First-principles data

When cubic Mg$_{3}$NiO$_{4}$ (magnesium nickel oxide) [Pm-3m, no. 221] is calculated with r2SCAN+U, quasi-harmonic to first order, the orientation-averaged CLTE at 300 K calculated with r²SCAN+U is 10.4 ppm/K, the linear expansion coefficient α averaged over 300–1000 K using r2SCAN with a Hubbard U correction is 12.49 ppm/K, the Grüneisen γ (r²SCAN+U, 300 K) is 1.58 and the r2SCAN+U thermal pressure coefficient at 300 K is 5.33 MPa/K.

When orthorhombic MgVO$_{3}$ (magnesium vanadium oxide) [Cmcm, no. 63] is calculated with r2SCAN+U, quasi-harmonic to first order, the orientation-averaged CLTE at 300 K calculated with r²SCAN+U is 1.7 ppm/K, the linear expansion coefficient α averaged over 300–1000 K using r2SCAN with a Hubbard U correction is 3.4 ppm/K, the Grüneisen γ (r²SCAN+U, 300 K) is 0.27 and the r2SCAN+U thermal pressure coefficient at 300 K is 0.58 MPa/K.

We ran r2SCAN+U, quasi-harmonic to first order on spinel Ni$_{2}$GeO$_{4}$ and found that its orientation-averaged CLTE at 300 K calculated with r²SCAN+U is 6.0 ppm/K, its linear expansion coefficient α averaged over 300–1000 K using r2SCAN with a Hubbard U correction is 7.5 ppm/K, its Grüneisen γ (r²SCAN+U, 300 K) is 1.18 and its r2SCAN+U thermal pressure coefficient at 300 K is 3.63 MPa/K.

When cubic Cr$_{4}$SiSe$_{8}$ [F-43m, no. 216] is calculated with r2SCAN+U, quasi-harmonic to first order, the orientation-averaged CLTE at 300 K calculated with r²SCAN+U is 11.1 ppm/K, the linear expansion coefficient α averaged over 300–1000 K using r2SCAN with a Hubbard U correction is 11.7 ppm/K, the Grüneisen γ (r²SCAN+U, 300 K) is 1.02 and the r2SCAN+U thermal pressure coefficient at 300 K is 1.77 MPa/K.

We ran r2SCAN+U, quasi-harmonic to first order on ilmenite NaBiO$_{3}$ [R-3, no. 148] and found that its orientation-averaged CLTE at 300 K calculated with r²SCAN+U is 16.1 ppm/K, its Grüneisen γ (r²SCAN+U, 300 K) is 1.17, its r2SCAN+U thermal pressure coefficient at 300 K is 2.74 MPa/K, its axial thermal expansivity α$_{a}$ at 300 K using r2SCAN with a Hubbard U correction is 9.2 ppm/K, its r2SCAN+U linear CTE along b at 300 K is 9.2 ppm/K and its linear thermal expansion coefficient α$_{c}$ at 300 K calculated with r²SCAN+U is 29.9 ppm/K.

We ran r2SCAN+U, quasi-harmonic to first order on inverse spinel NiFe2O4 [Imma] and found that its orientation-averaged CLTE at 300 K calculated with r²SCAN+U is 5.9 ppm/K, its linear expansion coefficient α averaged over 300–1000 K using r2SCAN with a Hubbard U correction is 7.4 ppm/K, its Grüneisen γ (r²SCAN+U, 300 K) is 1.12 and its r2SCAN+U thermal pressure coefficient at 300 K is 3.39 MPa/K. Experiment gives NiFe2O4 (Fd-3m) a Grüneisen parameter of 1.24. Experiment gives NiFe2O4 (spinel, Fd-3m) a linear thermal expansion coefficient of 7.5 10⁻⁶/K (298 K).

When spinel CoCr$_{2}$O$_{4}$ is calculated with r2SCAN+U, quasi-harmonic to first order, the orientation-averaged CLTE at 300 K calculated with r²SCAN+U is 5.0 ppm/K, the linear expansion coefficient α averaged over 300–1000 K using r2SCAN with a Hubbard U correction is 6.6 ppm/K, the Grüneisen γ (r²SCAN+U, 300 K) is 1.02 and the r2SCAN+U thermal pressure coefficient at 300 K is 2.91 MPa/K. Experimentally, it has a linear thermal expansion coefficient of 7.5 10⁻⁶/K (spinel, mean value).

When Mn2TiO4 [P4322] is calculated with r2SCAN+U, quasi-harmonic to first order, the orientation-averaged CLTE at 300 K calculated with r²SCAN+U is 7.1 ppm/K, the linear expansion coefficient α averaged over 300–1000 K using r2SCAN with a Hubbard U correction is 8.5 ppm/K, the Grüneisen γ (r²SCAN+U, 300 K) is 1.16 and the r2SCAN+U thermal pressure coefficient at 300 K is 3.25 MPa/K.

When monoclinic CuMn$_{3}$Br$_{8}$ (copper manganese bromide) [C2/m, no. 12] is calculated with r2SCAN+U+rVV10, quasi-harmonic to first order, the orientation-averaged CLTE at 300 K calculated with r²SCAN+U is 22.5 ppm/K, the Grüneisen γ (r²SCAN+U, 300 K) is 0.84 and the r2SCAN+U thermal pressure coefficient at 300 K is 1.28 MPa/K.

We ran r2SCAN+U, quasi-harmonic to first order on Mg7NiO8 [P4/mmm] and found that its orientation-averaged CLTE at 300 K calculated with r²SCAN+U is 10.5 ppm/K, its linear expansion coefficient α averaged over 300–1000 K using r2SCAN with a Hubbard U correction is 12.7 ppm/K, its Grüneisen γ (r²SCAN+U, 300 K) is 1.567 and its r2SCAN+U thermal pressure coefficient at 300 K is 5.20 MPa/K.

When MnSc2O4 [Fd-3m] is calculated with r2SCAN+U, quasi-harmonic to first order, the orientation-averaged CLTE at 300 K calculated with r²SCAN+U is 6.4 ppm/K, the linear expansion coefficient α averaged over 300–1000 K using r2SCAN with a Hubbard U correction is 7.8 ppm/K, the Grüneisen γ (r²SCAN+U, 300 K) is 1.13 and the r2SCAN+U thermal pressure coefficient at 300 K is 2.94 MPa/K.

When rhombohedral Bi$_{2}$FeGaO$_{6}$ (bismuth iron gallium oxide) [R3, no. 146] is calculated with r2SCAN+U, quasi-harmonic to first order, the orientation-averaged CLTE at 300 K calculated with r²SCAN+U is 9.8 ppm/K, the linear expansion coefficient α averaged over 300–1000 K using r2SCAN with a Hubbard U correction is 10.7 ppm/K, the Grüneisen γ (r²SCAN+U, 300 K) is 1.13 and the r2SCAN+U thermal pressure coefficient at 300 K is 3.09 MPa/K.

When YCu3Cr4O12 [Im-3] is calculated with r2SCAN+U, quasi-harmonic to first order, the orientation-averaged CLTE at 300 K calculated with r²SCAN+U is 6.0 ppm/K, the linear expansion coefficient α averaged over 300–1000 K using r2SCAN with a Hubbard U correction is 7.6 ppm/K, the Grüneisen γ (r²SCAN+U, 300 K) is 1.28 and the r2SCAN+U thermal pressure coefficient at 300 K is 4.04 MPa/K.